Computed values

Formula & System & Method & Remark & Δ(E$_{vac}$ − E$_{VBM}$) relative to the bare film (bulk VBM, mean of the two faces) [eV] \\
\hline
free-standing (100) slab of tetragonal (P42/nmc) Hf$_{0.5}$Zr$_{0.5}$O$_{2}$ with 8 cation layers & orientation given in the axes of a 3.6 × 3.6 × 5.2 Å cell, Hf planes alternating with Zr planes, 3 HCl per surface, in-plane cell area 37 Å² & one-shot HSE06 on r2SCAN+rVV10 orbitals and geometries & not checked against measurements; the bare film is only metastable; some molecules are loosely bound and turn easily; sensitive to the arrangement of H & 1.27 \\
freestanding (101)-oriented ZrO$_{2}$ thin film 8 cation layers thick, cut from the ferroelectric orthorhombic Pca2_1 phase & polar axis [001], adsorbed species: OH⁻ (positive face) and H⁺ (negative face), 1 each per 37 Å² & HSE06 on r2SCAN+rVV10 geometries & not checked against measurements; the bare film is only metastable; sensitive to the arrangement of H & -0.61 \\
freestanding (011)-oriented HfO$_{2}$ thin film 8 cation layers thick, cut from the ferroelectric orthorhombic Pca2_1 phase & polar direction c, surface excess of 1 O per 37 Å² on each side, as peroxo species & HSE06 on r2SCAN+rVV10 geometries & not checked against measurements; the bare film is only metastable; it may have no barrier to the lower form; only metastable & 0.23 \\